RuCl4* + AlH2* → AlH2Cl* + RuCl3* on Ru(0001) by harmonic transition-state theory on rev-vdW-DF2 (remark: this method missed its lab check on barriers; further bonds break past the saddle) => common logarithm of the rate constant of the forward reaction in s⁻¹ per site, at 200 °C and unit coverages 9.0, common logarithm of the rate constant of the forward reaction in s⁻¹ per site, at 300 °C and unit coverages 9.7, common logarithm of the rate constant of the forward reaction in s⁻¹ per site, at 400 °C and unit coverages 10.2, log10 k_b (s⁻¹ per site, unit coverages) at 300 °C 5.1
F–H bond scission in adsorbed HF to give adatoms on oxygen-precovered Mo(110) (10.7 O atoms/nm²), simulation cell of 1.12 nm² in the surface plane by harmonic transition-state theory on optB88-vdW//rev-vdW-DF2 (remark: the same calculation in rev-vdW-DF2 missed its lab check on clean surfaces' barriers; the layer has a lower arrangement that the search missed) => log10(k_f/s⁻¹) at 200 °C 5.7, log10(k_f/s⁻¹) at 300 °C 7.0, log10(k_f/s⁻¹) at 400 °C 7.9, log10(reaction probability per collision from the gas) at 300 °C, site blocking by the layer ignored -4.7